Computed values

G0W0@ωB97X-D3(BJ)//ωB97X-D3(BJ) gives gaseous Ir(hfac)(cod) (name: (1,5-cyclooctadiene)(hexafluoroacetylacetonato)iridium) (remark: not checked against measurements) a binding energy of occupied level 13 (counted from the highest, with levels of like energy grouped) of 14.1 eV, a binding energy of occupied level 14 (counted from the highest, with levels of like energy grouped) of 14.2 eV, a binding energy of occupied level 15 (counted from the highest, with levels of like energy grouped) of 14.8 eV, a binding energy of occupied level 16 (counted from the highest, with levels of like energy grouped) of 14.9 eV, a binding energy of occupied level 17 (counted from the highest, with levels of like energy grouped) of 15.3 eV and a binding energy of occupied level 18 (counted from the highest, with levels of like energy grouped) of 15.3 eV.
G0W0@ωB97X-D3(BJ)//ωB97X-D3(BJ) predicts that gaseous Ta(CH2Ph)Cl4 (name: (benzyl)tetrachlorotantalum) (remark: not checked against measurements) has a binding energy of occupied level 13 (counted from the highest, with levels of like energy grouped) of 13.3 eV, a binding energy of occupied level 14 (counted from the highest, with levels of like energy grouped) of 13.3 eV, a binding energy of occupied level 15 (counted from the highest, with levels of like energy grouped) of 13.8 eV, a binding energy of occupied level 16 (counted from the highest, with levels of like energy grouped) of 14.2 eV, a binding energy of occupied level 17 (counted from the highest, with levels of like energy grouped) of 14.4 eV and a binding energy of occupied level 18 (counted from the highest, with levels of like energy grouped) of 14.7 eV.
G0W0@ωB97X-D3(BJ)//ωB97X-D3(BJ) predicts that gaseous Ti(OiPr)4 (name: tetraisopropoxotitanium (TTIP)) (remark: not checked against measurements) has a binding energy of occupied level 13 (counted from the highest, with levels of like energy grouped) of 14.6 eV, a binding energy of occupied level 14 (counted from the highest, with levels of like energy grouped) of 15.3 eV, a binding energy of occupied level 15 (counted from the highest, with levels of like energy grouped) of 16.0 eV, a binding energy of occupied level 16 (counted from the highest, with levels of like energy grouped) of 16.2 eV, a binding energy of occupied level 17 (counted from the highest, with levels of like energy grouped) of 19.1 eV and a binding energy of occupied level 18 (counted from the highest, with levels of like energy grouped) of 22.4 eV.
G0W0@ωB97X-D3(BJ)//ωB97X-D3(BJ) predicts that gaseous Ir(hfac)(CO)2 (name: dicarbonyl(hexafluoroacetylacetonato)iridium) (remark: not checked against measurements) has a binding energy of occupied level 13 (counted from the highest, with levels of like energy grouped) of 16.2 eV, a binding energy of occupied level 14 (counted from the highest, with levels of like energy grouped) of 16.3 eV, a binding energy of occupied level 15 (counted from the highest, with levels of like energy grouped) of 16.4 eV, a binding energy of occupied level 16 (counted from the highest, with levels of like energy grouped) of 16.4 eV, a binding energy of occupied level 17 (counted from the highest, with levels of like energy grouped) of 16.8 eV and a binding energy of occupied level 18 (counted from the highest, with levels of like energy grouped) of 16.9 eV.
G0W0@ωB97X-D3(BJ)//ωB97X-D3(BJ) gives gaseous RuCl2(CO) (name: carbonyldichlororuthenium) (remark: not checked against measurements) a binding energy of occupied level 13 (counted from the highest, with levels of like energy grouped) of 13.8 eV, a binding energy of occupied level 14 (counted from the highest, with levels of like energy grouped) of 14.3 eV, a binding energy of occupied level 15 (counted from the highest, with levels of like energy grouped) of 17.0 eV, a binding energy of occupied level 16 (counted from the highest, with levels of like energy grouped) of 17.1 eV, a binding energy of occupied level 17 (counted from the highest, with levels of like energy grouped) of 20.0 eV and a binding energy of occupied level 18 (counted from the highest, with levels of like energy grouped) of 24.5 eV.
G0W0@ωB97X-D3(BJ)//ωB97X-D3(BJ) predicts that gaseous Si(nPr)Cl3 (name: trichloro(propyl)silane) has a binding energy of occupied level 13 (counted from the highest, with levels of like energy grouped) of 17.6 eV.
G0W0@ωB97X-D3(BJ)//ωB97X-D3(BJ) predicts that gaseous Cr(CO)4(PH3) (name: tetracarbonyl(phosphine)chromium) (remark: not checked against measurements) has a binding energy of occupied level 13 (counted from the highest, with levels of like energy grouped) of 18.5 eV, a binding energy of occupied level 14 (counted from the highest, with levels of like energy grouped) of 18.9 eV, a binding energy of occupied level 15 (counted from the highest, with levels of like energy grouped) of 21.9 eV, a binding energy of occupied level 16 (counted from the highest, with levels of like energy grouped) of 33.8 eV and a binding energy of occupied level 17 (counted from the highest, with levels of like energy grouped) of 34.3 eV.
G0W0@ωB97X-D3(BJ)//ωB97X-D3(BJ) predicts that gaseous nHexNH2 (name: hexylamine) has a binding energy of occupied level 13 (counted from the highest, with levels of like energy grouped) of 16.4 eV, a binding energy of occupied level 14 (counted from the highest, with levels of like energy grouped) of 16.8 eV, a binding energy of occupied level 15 (counted from the highest, with levels of like energy grouped) of 19.3 eV and a binding energy of occupied level 16 (counted from the highest, with levels of like energy grouped) of 19.5 eV.
G0W0@ωB97X-D3(BJ)//ωB97X-D3(BJ) gives gaseous VBr3 (name: vanadium tribromide) (remark: not checked against measurements) a binding energy of occupied level 13 (counted from the highest, with levels of like energy grouped) of 13.1 eV, a binding energy of occupied level 14 (counted from the highest, with levels of like energy grouped) of 13.3 eV and a binding energy of occupied level 15 (counted from the highest, with levels of like energy grouped) of 24.2 eV.
G0W0@ωB97X-D3(BJ)//ωB97X-D3(BJ) predicts that gaseous MoOCl(OH) (name: chloro(hydroxo)oxomolybdenum) (remark: not checked against measurements) has a binding energy of occupied level 13 (counted from the highest, with levels of like energy grouped) of 14.5 eV, a binding energy of occupied level 14 (counted from the highest, with levels of like energy grouped) of 17.9 eV, a binding energy of occupied level 15 (counted from the highest, with levels of like energy grouped) of 24.3 eV, a binding energy of occupied level 16 (counted from the highest, with levels of like energy grouped) of 28.5 eV and a binding energy of occupied level 17 (counted from the highest, with levels of like energy grouped) of 31.1 eV.
G0W0@ωB97X-D3(BJ)//ωB97X-D3(BJ) gives gaseous AlMe(nBu) (name: butyl(methyl)aluminium) (remark: not checked against measurements) a binding energy of occupied level 13 (counted from the highest, with levels of like energy grouped) of 18.9 eV, a binding energy of occupied level 14 (counted from the highest, with levels of like energy grouped) of 20.9 eV, a binding energy of occupied level 15 (counted from the highest, with levels of like energy grouped) of 21.7 eV, a binding energy of occupied level 16 (counted from the highest, with levels of like energy grouped) of 23.1 eV and a binding energy of occupied level 17 (counted from the highest, with levels of like energy grouped) of 25.3 eV.
G0W0@ωB97X-D3(BJ)//ωB97X-D3(BJ) predicts that gaseous Ir(dmae)2 (name: bis(2-dimethylaminoethoxo)iridium) (remark: not checked against measurements) has a binding energy of occupied level 13 (counted from the highest, with levels of like energy grouped) of 12.6 eV, a binding energy of occupied level 14 (counted from the highest, with levels of like energy grouped) of 12.9 eV, a binding energy of occupied level 15 (counted from the highest, with levels of like energy grouped) of 13.2 eV, a binding energy of occupied level 16 (counted from the highest, with levels of like energy grouped) of 13.3 eV, a binding energy of occupied level 17 (counted from the highest, with levels of like energy grouped) of 13.7 eV and a binding energy of occupied level 18 (counted from the highest, with levels of like energy grouped) of 14.1 eV.
G0W0@ωB97X-D3(BJ)//ωB97X-D3(BJ) gives gaseous Si(nPr)(OMe)2 (name: dimethoxo(propyl)silicon) (remark: not checked against measurements) a binding energy of occupied level 13 (counted from the highest, with levels of like energy grouped) of 14.7 eV, a binding energy of occupied level 14 (counted from the highest, with levels of like energy grouped) of 15.1 eV, a binding energy of occupied level 15 (counted from the highest, with levels of like energy grouped) of 15.4 eV, a binding energy of occupied level 16 (counted from the highest, with levels of like energy grouped) of 15.8 eV, a binding energy of occupied level 17 (counted from the highest, with levels of like energy grouped) of 16.4 eV and a binding energy of occupied level 18 (counted from the highest, with levels of like energy grouped) of 17.6 eV.
G0W0@ωB97X-D3(BJ)//ωB97X-D3(BJ) predicts that gaseous La(iPrCp)2 (name: bis(isopropylcyclopentadienyl)lanthanum) (remark: not checked against measurements) has a binding energy of occupied level 13 (counted from the highest, with levels of like energy grouped) of 14.3 eV, a binding energy of occupied level 14 (counted from the highest, with levels of like energy grouped) of 15.1 eV, a binding energy of occupied level 15 (counted from the highest, with levels of like energy grouped) of 16.3 eV, a binding energy of occupied level 16 (counted from the highest, with levels of like energy grouped) of 17.0 eV, a binding energy of occupied level 17 (counted from the highest, with levels of like energy grouped) of 17.5 eV and a binding energy of occupied level 18 (counted from the highest, with levels of like energy grouped) of 19.2 eV.
G0W0@ωB97X-D3(BJ)//ωB97X-D3(BJ) predicts that gaseous IrFCl2 (name: dichlorofluoroiridium) (remark: not checked against measurements) has a binding energy of occupied level 13 (counted from the highest, with levels of like energy grouped) of 14.1 eV, a binding energy of occupied level 14 (counted from the highest, with levels of like energy grouped) of 14.4 eV, a binding energy of occupied level 15 (counted from the highest, with levels of like energy grouped) of 14.6 eV, a binding energy of occupied level 16 (counted from the highest, with levels of like energy grouped) of 14.9 eV, a binding energy of occupied level 17 (counted from the highest, with levels of like energy grouped) of 15.0 eV and a binding energy of occupied level 18 (counted from the highest, with levels of like energy grouped) of 15.4 eV.
G0W0@ωB97X-D3(BJ)//ωB97X-D3(BJ) gives gaseous SiF2I (name: difluoroiodosilyl radical) (remark: not checked against measurements) a binding energy of occupied level 13 (counted from the highest, with levels of like energy grouped) of 37.9 eV.
G0W0@ωB97X-D3(BJ)//ωB97X-D3(BJ) predicts that gaseous FeCl2 (name: iron dichloride) (remark: not checked against measurements) has a binding energy of occupied level 13 (counted from the highest, with levels of like energy grouped) of 24.6 eV and a binding energy of occupied level 14 (counted from the highest, with levels of like energy grouped) of 24.9 eV.
G0W0@ωB97X-D3(BJ)//ωB97X-D3(BJ) gives gaseous AlCl2(OH2) (name: aquadichloroaluminium) (remark: not checked against measurements) a binding energy of occupied level 13 (counted from the highest, with levels of like energy grouped) of 24.5 eV and a binding energy of occupied level 14 (counted from the highest, with levels of like energy grouped) of 35.1 eV.
G0W0@ωB97X-D3(BJ)//ωB97X-D3(BJ) predicts that gaseous Zr(OMe)4(CO) (name: carbonyltetramethoxozirconium) (remark: not checked against measurements) has a binding energy of occupied level 13 (counted from the highest, with levels of like energy grouped) of 19.9 eV, a binding energy of occupied level 14 (counted from the highest, with levels of like energy grouped) of 21.6 eV, a binding energy of occupied level 15 (counted from the highest, with levels of like energy grouped) of 29.6 eV, a binding energy of occupied level 16 (counted from the highest, with levels of like energy grouped) of 35.9 eV and a binding energy of occupied level 17 (counted from the highest, with levels of like energy grouped) of 37.0 eV.
G0W0@ωB97X-D3(BJ)//ωB97X-D3(BJ) predicts that gaseous SiH3(OiPr) (name: isopropoxysilane) (remark: not checked against measurements) has a binding energy of occupied level 13 (counted from the highest, with levels of like energy grouped) of 22.7 eV, a binding energy of occupied level 14 (counted from the highest, with levels of like energy grouped) of 24.9 eV and a binding energy of occupied level 15 (counted from the highest, with levels of like energy grouped) of 31.2 eV.
G0W0@ωB97X-D3(BJ)//ωB97X-D3(BJ) predicts that gaseous Hf(OiPr)4 (name: tetraisopropoxohafnium) (remark: not checked against measurements) has a binding energy of occupied level 13 (counted from the highest, with levels of like energy grouped) of 19.2 eV, a binding energy of occupied level 14 (counted from the highest, with levels of like energy grouped) of 22.3 eV, a binding energy of occupied level 15 (counted from the highest, with levels of like energy grouped) of 24.1 eV and a binding energy of occupied level 16 (counted from the highest, with levels of like energy grouped) of 29.7 eV.
G0W0@ωB97X-D3(BJ)//ωB97X-D3(BJ) gives gaseous Zn(NEt2) (name: (diethylamido)zinc) (remark: not checked against measurements) a binding energy of occupied level 13 (counted from the highest, with levels of like energy grouped) of 15.8 eV, a binding energy of occupied level 14 (counted from the highest, with levels of like energy grouped) of 16.7 eV, a binding energy of occupied level 15 (counted from the highest, with levels of like energy grouped) of 16.8 eV, a binding energy of occupied level 16 (counted from the highest, with levels of like energy grouped) of 16.8 eV, a binding energy of occupied level 17 (counted from the highest, with levels of like energy grouped) of 19.2 eV and a binding energy of occupied level 18 (counted from the highest, with levels of like energy grouped) of 20.1 eV.
G0W0@ωB97X-D3(BJ)//ωB97X-D3(BJ) gives gaseous HiPr-fmd (name: N,N'-diisopropylformamidine) a binding energy of occupied level 13 (counted from the highest, with levels of like energy grouped) of 16.5 eV, a binding energy of occupied level 14 (counted from the highest, with levels of like energy grouped) of 17.1 eV, a binding energy of occupied level 15 (counted from the highest, with levels of like energy grouped) of 18.3 eV and a binding energy of occupied level 16 (counted from the highest, with levels of like energy grouped) of 19.7 eV.
G0W0@ωB97X-D3(BJ)//ωB97X-D3(BJ) gives gaseous Mo(NtBu)2(NMe2) (name: bis(tert-butylimido)(dimethylamido)molybdenum) (remark: not checked against measurements) a binding energy of occupied level 13 (counted from the highest, with levels of like energy grouped) of 13.7 eV, a binding energy of occupied level 14 (counted from the highest, with levels of like energy grouped) of 15.0 eV, a binding energy of occupied level 15 (counted from the highest, with levels of like energy grouped) of 15.3 eV, a binding energy of occupied level 16 (counted from the highest, with levels of like energy grouped) of 15.4 eV, a binding energy of occupied level 17 (counted from the highest, with levels of like energy grouped) of 15.8 eV and a binding energy of occupied level 18 (counted from the highest, with levels of like energy grouped) of 17.4 eV.
G0W0@ωB97X-D3(BJ)//ωB97X-D3(BJ) predicts that gaseous InMe(acac) (name: (acetylacetonato)(methyl)indium) (remark: not checked against measurements) has a binding energy of occupied level 13 (counted from the highest, with levels of like energy grouped) of 14.3 eV, a binding energy of occupied level 14 (counted from the highest, with levels of like energy grouped) of 14.7 eV, a binding energy of occupied level 15 (counted from the highest, with levels of like energy grouped) of 15.1 eV, a binding energy of occupied level 16 (counted from the highest, with levels of like energy grouped) of 16.2 eV, a binding energy of occupied level 17 (counted from the highest, with levels of like energy grouped) of 16.2 eV and a binding energy of occupied level 18 (counted from the highest, with levels of like energy grouped) of 17.8 eV.
G0W0@ωB97X-D3(BJ)//ωB97X-D3(BJ) gives gaseous Ta(allyl)Cl4 (name: (allyl)tetrachlorotantalum) (remark: not checked against measurements) a binding energy of occupied level 13 (counted from the highest, with levels of like energy grouped) of 14.6 eV, a binding energy of occupied level 14 (counted from the highest, with levels of like energy grouped) of 15.8 eV, a binding energy of occupied level 15 (counted from the highest, with levels of like energy grouped) of 17.2 eV, a binding energy of occupied level 16 (counted from the highest, with levels of like energy grouped) of 19.4 eV, a binding energy of occupied level 17 (counted from the highest, with levels of like energy grouped) of 22.6 eV and a binding energy of occupied level 18 (counted from the highest, with levels of like energy grouped) of 24.5 eV.
G0W0@ωB97X-D3(BJ)//ωB97X-D3(BJ) gives gaseous Ge(iPr)Cl3 (name: trichloro(isopropyl)germane) a binding energy of occupied level 13 (counted from the highest, with levels of like energy grouped) of 17.8 eV.
G0W0@ωB97X-D3(BJ)//ωB97X-D3(BJ) predicts that gaseous MoO2(NH2)(iPr-amd) (name: amido(N,N'-diisopropylacetamidinato)dioxomolybdenum) (remark: not checked against measurements) has a binding energy of occupied level 13 (counted from the highest, with levels of like energy grouped) of 12.9 eV, a binding energy of occupied level 14 (counted from the highest, with levels of like energy grouped) of 13.5 eV, a binding energy of occupied level 15 (counted from the highest, with levels of like energy grouped) of 13.6 eV, a binding energy of occupied level 16 (counted from the highest, with levels of like energy grouped) of 13.6 eV, a binding energy of occupied level 17 (counted from the highest, with levels of like energy grouped) of 13.7 eV and a binding energy of occupied level 18 (counted from the highest, with levels of like energy grouped) of 14.4 eV.
G0W0@ωB97X-D3(BJ)//ωB97X-D3(BJ) predicts that gaseous V(OiPr)2 (name: diisopropoxovanadium) (remark: not checked against measurements) has a binding energy of occupied level 13 (counted from the highest, with levels of like energy grouped) of 16.3 eV, a binding energy of occupied level 14 (counted from the highest, with levels of like energy grouped) of 19.0 eV, a binding energy of occupied level 15 (counted from the highest, with levels of like energy grouped) of 19.3 eV, a binding energy of occupied level 16 (counted from the highest, with levels of like energy grouped) of 22.4 eV, a binding energy of occupied level 17 (counted from the highest, with levels of like energy grouped) of 24.2 eV and a binding energy of occupied level 18 (counted from the highest, with levels of like energy grouped) of 29.8 eV.
G0W0@ωB97X-D3(BJ)//ωB97X-D3(BJ) predicts that gaseous Mn(MeCp)(CO) (name: carbonyl(methylcyclopentadienyl)manganese) (remark: not checked against measurements) has a binding energy of occupied level 13 (counted from the highest, with levels of like energy grouped) of 13.6 eV, a binding energy of occupied level 14 (counted from the highest, with levels of like energy grouped) of 13.7 eV, a binding energy of occupied level 15 (counted from the highest, with levels of like energy grouped) of 14.5 eV, a binding energy of occupied level 16 (counted from the highest, with levels of like energy grouped) of 14.5 eV, a binding energy of occupied level 17 (counted from the highest, with levels of like energy grouped) of 14.5 eV and a binding energy of occupied level 18 (counted from the highest, with levels of like energy grouped) of 14.6 eV.
G0W0@ωB97X-D3(BJ)//ωB97X-D3(BJ) predicts that gaseous NiCpH (name: (cyclopentadienyl)hydridonickel) (remark: not checked against measurements) has a binding energy of occupied level 13 (counted from the highest, with levels of like energy grouped) of 13.5 eV, a binding energy of occupied level 14 (counted from the highest, with levels of like energy grouped) of 13.5 eV, a binding energy of occupied level 15 (counted from the highest, with levels of like energy grouped) of 13.6 eV, a binding energy of occupied level 16 (counted from the highest, with levels of like energy grouped) of 14.1 eV, a binding energy of occupied level 17 (counted from the highest, with levels of like energy grouped) of 14.1 eV and a binding energy of occupied level 18 (counted from the highest, with levels of like energy grouped) of 14.1 eV.
G0W0@ωB97X-D3(BJ)//ωB97X-D3(BJ) predicts that gaseous Hf(OMe)4(PMe3) (name: tetramethoxo(trimethylphosphine)hafnium) (remark: not checked against measurements) has a binding energy of occupied level 13 (counted from the highest, with levels of like energy grouped) of 15.1 eV, a binding energy of occupied level 14 (counted from the highest, with levels of like energy grouped) of 15.1 eV, a binding energy of occupied level 15 (counted from the highest, with levels of like energy grouped) of 15.2 eV, a binding energy of occupied level 16 (counted from the highest, with levels of like energy grouped) of 15.5 eV, a binding energy of occupied level 17 (counted from the highest, with levels of like energy grouped) of 17.9 eV and a binding energy of occupied level 18 (counted from the highest, with levels of like energy grouped) of 21.3 eV.